Simulation summary

Calculations on gaseous TiMeF2 (name: difluoro(methyl)titanium) with binary-encounter-Bethe (BEB) theory on Hartree-Fock orbitals with an ωB97M-V threshold (remark: not checked against measurements; Hartree-Fock's electronic state may differ from DFT's) yield a total cross section for ionization by electron impact at 10 eV of 0.0871 Å², a total cross section for ionization by electron impact at 12 eV of 0.274 Å², a total cross section for ionization by electron impact at 15 eV of 0.655 Å², a total cross section for ionization by electron impact at 20 eV of 2.05 Å², a total cross section for ionization by electron impact at 30 eV of 4.54 Å² and a total cross section for ionization by electron impact at 50 eV of 6.85 Å².
With binary-encounter-Bethe (BEB) theory on Hartree-Fock orbitals with an ωB97M-V threshold, we obtain for gaseous Ru(OAc)2 (name: bis(acetato)ruthenium) (remark: not checked against measurements; Hartree-Fock's electronic state may differ from DFT's) a total cross section for ionization by electron impact at 10 eV of 0.105 Å², a total cross section for ionization by electron impact at 12 eV of 0.284 Å², a total cross section for ionization by electron impact at 15 eV of 1.34 Å², a total cross section for ionization by electron impact at 20 eV of 4.56 Å², a total cross section for ionization by electron impact at 30 eV of 10.3 Å² and a total cross section for ionization by electron impact at 50 eV of 15.9 Å².
With binary-encounter-Bethe (BEB) theory on Hartree-Fock orbitals with an ωB97M-V threshold, we obtain for gaseous AlMe2(NHMe) (name: dimethyl(methylamido)aluminium) (remark: not checked against measurements) a total cross section for ionization by electron impact at 10 eV of 0.208 Å², a total cross section for ionization by electron impact at 12 eV of 0.708 Å², a total cross section for ionization by electron impact at 15 eV of 2.00 Å², a total cross section for ionization by electron impact at 20 eV of 5.37 Å², a total cross section for ionization by electron impact at 30 eV of 10.0 Å² and a total cross section for ionization by electron impact at 50 eV of 13.7 Å².
Calculations on gaseous AlMe2(OSiH3) (name: dimethyl(siloxo)aluminium) with binary-encounter-Bethe (BEB) theory on Hartree-Fock orbitals with an ωB97M-V threshold (remark: not checked against measurements) yield a total cross section for ionization by electron impact at 10 eV of 0.00972 Å², a total cross section for ionization by electron impact at 12 eV of 0.296 Å², a total cross section for ionization by electron impact at 15 eV of 1.48 Å², a total cross section for ionization by electron impact at 20 eV of 4.86 Å², a total cross section for ionization by electron impact at 30 eV of 9.58 Å² and a total cross section for ionization by electron impact at 50 eV of 13.2 Å².
With binary-encounter-Bethe (BEB) theory on Hartree-Fock orbitals with an ωB97M-V threshold, we obtain for gaseous SiCl(NH2)3 (name: triaminochlorosilane) (remark: not checked against measurements) a total cross section for ionization by electron impact at 10 eV of 0.0500 Å², a total cross section for ionization by electron impact at 12 eV of 0.380 Å², a total cross section for ionization by electron impact at 15 eV of 1.76 Å², a total cross section for ionization by electron impact at 20 eV of 4.51 Å², a total cross section for ionization by electron impact at 30 eV of 8.76 Å² and a total cross section for ionization by electron impact at 50 eV of 12.4 Å².
With binary-encounter-Bethe (BEB) theory on Hartree-Fock orbitals with an ωB97M-V threshold, we obtain for gaseous Ge(allyl)Me3 (name: (allyl)trimethylgermane) (remark: not checked against measurements) a total cross section for ionization by electron impact at 10 eV of 0.257 Å², a total cross section for ionization by electron impact at 12 eV of 0.855 Å², a total cross section for ionization by electron impact at 15 eV of 2.53 Å², a total cross section for ionization by electron impact at 20 eV of 7.00 Å², a total cross section for ionization by electron impact at 30 eV of 13.5 Å² and a total cross section for ionization by electron impact at 50 eV of 18.6 Å².
Calculations on gaseous Ga(CH2Ph)Cl2 (name: (benzyl)dichlorogallium) with binary-encounter-Bethe (BEB) theory on Hartree-Fock orbitals with an ωB97M-V threshold (remark: not checked against measurements) yield a total cross section for ionization by electron impact at 10 eV of 0.304 Å², a total cross section for ionization by electron impact at 12 eV of 1.01 Å², a total cross section for ionization by electron impact at 15 eV of 3.28 Å², a total cross section for ionization by electron impact at 20 eV of 8.29 Å², a total cross section for ionization by electron impact at 30 eV of 15.6 Å² and a total cross section for ionization by electron impact at 50 eV of 21.7 Å².
With binary-encounter-Bethe (BEB) theory on Hartree-Fock orbitals with an ωB97M-V threshold, we obtain for gaseous TaS2 (name: tantalum disulfide) (remark: not checked against measurements; Hartree-Fock's electronic state may differ from DFT's) a total cross section for ionization by electron impact at 10 eV of 0.307 Å², a total cross section for ionization by electron impact at 12 eV of 1.62 Å², a total cross section for ionization by electron impact at 15 eV of 4.31 Å², a total cross section for ionization by electron impact at 20 eV of 7.61 Å², a total cross section for ionization by electron impact at 30 eV of 11.2 Å² and a total cross section for ionization by electron impact at 50 eV of 13.1 Å².